First-principles data

Task: estimate the r2SCAN meta-GGA result for Pd2Se in Pnma, No. 62.
Answer: modulus of elasticity in shear 16 GPa and E-modulus 46 GPa

Q: What does r2SCAN meta-GGA give for CuAl3O6 in Cm, No. 8?
A: The volume is 9.6 Å³ per atom.

Q: What does r2SCAN meta-GGA give for the HfTaCo2(211) surface in Fm-3m, No. 225?
A: The WF is 3.74 eV.

Q: What does r2SCAN+U+rVV10 give for MoNBr2 in Ama2, No. 40 (remark: the magnetic order is undecided)?
A: The maximum atomic magnetic moment μ_max is 0.51 μ_B, the volume magnetization μ0M is 0.12 T and the lowest energy among non-FM spin configurations, referenced to FM is 0.0 meV per magnetic atom.

Task: estimate the r2SCAN+rVV10 result for PtGa2SiS6 in C2/m, No. 12.
Answer: total magnetic moment per atom 0.00 Bohr magnetons per atom

Q: What does r2SCAN+U give for the FeMoF6(01-12) surface in R-3, No. 148?
A: The ionization potential is 6.54 eV.

Q: What does r2SCAN meta-GGA give for V6FeSn in Pm-3, No. 200?
A: The mass per unit volume is 7.17 g/cm^3, the decomposition energy (negative if stable) is 86 meV atom⁻¹, the cohesive energy Ec is 4.52 eV atom⁻¹ and the Fermi-level density of states is 0.94 per eV per atom.

Task: estimate the r2SCAN meta-GGA result for MnAl3Ge in Pmm2, No. 25.
Answer: formation enthalpy -0.08 eV atom⁻¹